Calculated properties

r2SCAN gives Al$_{5}$Co$_{6}$Mn (No. 65) a shear modulus μ of 114 GPa and a Young's modulus E of 282 GPa.
r²SCAN+rVV10 gives RuLaSi (No. 129) a shear modulus μ of 41 GPa and a Young's modulus E of 105 GPa.
r2SCAN gives Tl$_{2}$S$_{3}$ (No. 9) a shear modulus μ of 9 GPa and a Young's modulus E of 24 GPa.
r2SCAN predicts that Tb4RuTe (Pnma) has a shear modulus μ of 31 GPa and a Young's modulus E of 78 GPa.
r²SCAN+rVV10 gives SnSrGeO$_{5}$ (No. 2) a shear modulus μ of 49 GPa and a Young's modulus E of 127 GPa.
r2SCAN gives CuNi$_{3}$ (No. 221) a shear modulus μ of 88 GPa and a Young's modulus E of 231 GPa.
r2SCAN gives Ga$_{3}$Mn (No. 136) a shear modulus μ of 58 GPa and a Young's modulus E of 140 GPa.
r2SCAN gives Mg$_{3}$SeS$_{2}$ (No. 164) a shear modulus μ of 53 GPa and a Young's modulus E of 129 GPa.
r²SCAN+U gives orthorhombic Fe1 Gd1 O3 (Pnma) a shear modulus μ of 88 GPa and a Young's modulus E of 228 GPa.
r2SCAN gives TaTi$_{4}$N$_{4}$ (No. 87) a shear modulus μ of 160 GPa and a Young's modulus E of 401 GPa.
r2SCAN predicts that Pd$_{2}$PbO$_{4}$ (No. 88) has a shear modulus μ of 52 GPa and a Young's modulus E of 138 GPa.
r2SCAN gives V3O7 (I4/mmm) a shear modulus μ of 69 GPa and a Young's modulus E of 182 GPa.
r²SCAN+rVV10 predicts that rhombohedral Sb (No. 166) has a shear modulus μ of 27 GPa and a Young's modulus E of 66 GPa. Experimentally, Sb (R-3m) has a shear modulus of 19.6 GPa (291 K) and a Young's modulus of 78 GPa (rhombohedral).
r2SCAN gives ZnGa3ON3 (Pmn21) a shear modulus μ of 93 GPa and a Young's modulus E of 238 GPa.
r2SCAN predicts that Ag$_{3}$LiO$_{4}$ (No. 2) has a shear modulus μ of 15 GPa and a Young's modulus E of 42 GPa.
r2SCAN predicts that AlMnTh (No. 74) has a shear modulus μ of 51 GPa and a Young's modulus E of 123 GPa.
r2SCAN predicts that CuCr2Te4 (Fd-3m) has a shear modulus μ of 23 GPa and a Young's modulus E of 61 GPa.
r2SCAN gives Zn$_{7}$Ag$_{6}$ (No. 166) a shear modulus μ of 36 GPa and a Young's modulus E of 96 GPa.
r2SCAN gives hexagonal Ni$_{3}$N a shear modulus μ of 80 GPa and a Young's modulus E of 213 GPa.
r2SCAN gives Sc$_{2}$OSe$_{2}$ (No. 62) a shear modulus μ of 35 GPa and a Young's modulus E of 93 GPa.
r²SCAN+rVV10 gives In$_{3}$AgSb$_{2}$Se$_{2}$ (No. 115) a shear modulus μ of 16 GPa and a Young's modulus E of 44 GPa.
r²SCAN+rVV10 gives Bi$_{4}$As$_{2}$S$_{3}$ (No. 164) a shear modulus μ of 20 GPa and a Young's modulus E of 52 GPa.
r²SCAN+rVV10 gives Zn3MnSe4 (P-43m) a shear modulus μ of 24 GPa and a Young's modulus E of 65 GPa.
r2SCAN gives Zr4SiC3 (P63/mmc) a shear modulus μ of 134 GPa and a Young's modulus E of 323 GPa.
PBEsol gives HfSc$_{3}$O (No. 221) a shear modulus μ of 36 GPa and a Young's modulus E of 97 GPa.
r2SCAN predicts that Sc3Ge4 (Cmcm) has a shear modulus μ of 58 GPa and a Young's modulus E of 144 GPa.
r²SCAN+U predicts that V$_{4}$CoNiO$_{12}$ (No. 1) has a shear modulus μ of 58 GPa and a Young's modulus E of 147 GPa.
r2SCAN predicts that Zr$_{3}$AlN$_{4}$ (No. 221) has a shear modulus μ of 134 GPa and a Young's modulus E of 340 GPa.
r²SCAN+U gives CaCrO3 (Pnma) a shear modulus μ of 108 GPa and a Young's modulus E of 274 GPa.
r²SCAN+U gives NiLiBO$_{3}$ (No. 15) a shear modulus μ of 39 GPa and a Young's modulus E of 104 GPa.
r²SCAN+rVV10 predicts that La$_{5}$SbTe$_{4}$ (No. 166) has a shear modulus μ of 27 GPa and a Young's modulus E of 71 GPa.
PBEsol gives Al$_{3}$AgY$_{2}$ (No. 8) a shear modulus μ of 49 GPa and a Young's modulus E of 124 GPa.